First-principles data

Calculations on Mn₃Co₄Ga [I4/mmm] with r2SCAN yield an absorption of a small sphere in water (400 to 700 nm) of 8.5 μm²/μm³ and an absorption of a small sphere in water (700 to 1350 nm) of 7.6 μm²/μm³.

Calculations on ScAu4In [Cmmm] with r2SCAN yield an absorption of a small sphere in water (400 to 700 nm) of 13 μm²/μm³ and an absorption of a small sphere in water (700 to 1350 nm) of 5.8 μm²/μm³.

With r2SCAN, we obtain for Tm₅In₃ [P6₃/mcm] an absorption of a small sphere in water (400 to 700 nm) of 25 μm²/μm³ and an absorption of a small sphere in water (700 to 1350 nm) of 6.0 μm²/μm³.

With r2SCAN, we obtain for SrCuAl₃ [I4mm] an absorption of a small sphere in water (400 to 700 nm) of 15 μm²/μm³ and an absorption of a small sphere in water (700 to 1350 nm) of 6.9 μm²/μm³.

Calculations on La5PtSb2 [Pbam] with r2SCAN+rVV10 yield an absorption of a small sphere in water (400 to 700 nm) of 20 μm²/μm³ and an absorption of a small sphere in water (700 to 1350 nm) of 8.5 μm²/μm³.

Calculations on Y5Se5S2 [C2/m] with r2SCAN+rVV10 yield an absorption of a small sphere in water (400 to 700 nm) of 1.8 μm²/μm³ and an absorption of a small sphere in water (700 to 1350 nm) of 7.3 μm²/μm³.

With r2SCAN, we obtain for LaRhCuSn₂ [P4/nmm] an absorption of a small sphere in water (400 to 700 nm) of 22 μm²/μm³ and an absorption of a small sphere in water (700 to 1350 nm) of 6.9 μm²/μm³.

With r2SCAN, we obtain for BaAg₂In₆ [P4/mmm] an absorption of a small sphere in water (400 to 700 nm) of 9.1 μm²/μm³ and an absorption of a small sphere in water (700 to 1350 nm) of 2.4 μm²/μm³.

With r2SCAN, we obtain for La2Zr3Zn2 [R3m] an absorption of a small sphere in water (400 to 700 nm) of 13 μm²/μm³ and an absorption of a small sphere in water (700 to 1350 nm) of 3.9 μm²/μm³.

With r2SCAN, we obtain for Ca₂Au₃In₄ [Pnma] an absorption of a small sphere in water (400 to 700 nm) of 15 μm²/μm³ and an absorption of a small sphere in water (700 to 1350 nm) of 4.8 μm²/μm³.

With r2SCAN, we obtain for La₃Mg₂Ag [Cmmm] an absorption of a small sphere in water (400 to 700 nm) of 23 μm²/μm³ and an absorption of a small sphere in water (700 to 1350 nm) of 5.2 μm²/μm³.

Calculations on CuAl [P2₁2₁2₁] with r2SCAN yield an absorption of a small sphere in water (400 to 700 nm) of 7.9 μm²/μm³ and an absorption of a small sphere in water (700 to 1350 nm) of 2.2 μm²/μm³.